r²SCAN+rVV10 run on bare NiSi(010), in the setting Pnma, whose b is the shortest axis, Si atom (bonded to 2 H and 2 N, and to 2 Ni of the surface) of intact adsorbed SiH2(NEt2)2, coverage 0.44 per nm² (remark: the thin slab distorts; the surface is metastable, as it has a lower form) finished: shortest Si-H bond distance = 1.64 Å, largest bonded Si–H distance = 1.69 Å, shortest Si-N bond distance = 1.70 Å, largest bonded Si–N distance = 1.91 Å, distance from Si to the nearest surface Ni atom = 2.23 Å, max. Si-Ni bond length (adsorbate-substrate) = 2.29 Å
r²SCAN+rVV10 run on bare Cu2O(111), Si atom (in SiH3; bonded to 3 H, and to 3 Cu of the surface) of reacted Si2H6 (split into SiH3 (on Cu and O) and SiH3 (on Cu)), coverage 0.81 per nm² (remark: another termination may be more stable; the surface is metastable, as it has a lower form; includes a rearrangement of the slab; other products may be lower) finished: shortest Si-H bond distance = 1.49 Å, largest bonded Si–H distance = 1.59 Å, distance from Si to the nearest surface Cu atom = 2.27 Å, max. Si-Cu bond length (adsorbate-substrate) = 2.40 Å, perpendicular height above the outermost heavy atom of the adsorbate-free substrate = 1.4 Å
r²SCAN+rVV10 run on clean C54 TiSi2(001) surface, Si atom (bonded to 2 H and 2 N, and to Si and 2 Ti of the surface) of intact adsorbed SiH2(NHtBu)2, adsorbed at a surface density of 0.64 × 10¹⁴ per cm² (remark: the thin slab distorts; the surface is metastable, as it has a lower form; at best metastable, as a reacted form is lower) finished: shortest Si-H bond distance = 1.65 Å, largest bonded Si–H distance = 1.66 Å, shortest Si-N bond distance = 1.74 Å, largest bonded Si–N distance = 1.84 Å, Si–Si bond length to the surface = 2.39 Å, distance from Si to the nearest surface Ti atom = 2.87 Å
r²SCAN+rVV10 run on bare (-111) surface of monoclinic ZrO2, Si atom (bonded to 3 H and N, and to O of the surface) of intact adsorbed SiH3(NiPr2), adsorbed at a surface density of 0.75 × 10¹⁴ per cm² finished: shortest Si-H bond distance = 1.48 Å, largest bonded Si–H distance = 1.64 Å, Si–N bond length = 1.76 Å, bond length between adsorbate Si and surface O = 1.71 Å, perpendicular height above the outermost heavy atom of the adsorbate-free substrate = 1.1 Å
r²SCAN+rVV10 run on clean wz-ZnO(10-10) surface, Si atom (in SiH2; bonded to 2 H, and to 2 O of the surface) of the adsorbed product of the step SiH3* → SiH2* + H* (earlier: SiH3(NiPr2) dissociates at its bond to NiPr2), adsorbed at a surface density of 0.75 × 10¹⁴ per cm² (remark: the product may have lower forms) finished: shortest Si-H bond distance = 1.48 Å, largest bonded Si–H distance = 1.56 Å, distance from Si to the nearest surface O atom = 1.59 Å, max. Si-O bond length (adsorbate-substrate) = 1.67 Å, perpendicular height above the outermost heavy atom of the adsorbate-free substrate = 1.6 Å
r²SCAN+rVV10 run on bare AlN(10-10), Si atom (bonded to 2 H and 2 I, and to N of the surface) of intact adsorbed SiH2I2, coverage 1.08 per nm² (remark: at best metastable, as a reacted form is lower) finished: shortest Si-H bond distance = 1.47 Å, largest bonded Si–H distance = 1.70 Å, shortest Si-I bond distance = 2.49 Å, largest bonded Si–I distance = 2.84 Å, bond length between adsorbate Si and surface N = 1.73 Å, perpendicular height above the outermost heavy atom of the adsorbate-free substrate = 1.8 Å
r²SCAN+rVV10 run on clean TiN(100), Si atom (in SiH3; bonded to 3 H, and to 2 Ti of the surface) of the adsorbed product of the step SiH4 → SiH3* + H*, adsorbed at a surface density of 0.86 × 10¹⁴ per cm² (remark: the program warned about the relaxation's electronic state; the product may have lower forms) finished: shortest Si-H bond distance = 1.50 Å, largest bonded Si–H distance = 1.57 Å, distance from Si to the nearest surface Ti atom = 2.63 Å, max. Si-Ti bond length (adsorbate-substrate) = 3.02 Å, perpendicular height above the outermost heavy atom of the adsorbate-free substrate = 2.4 Å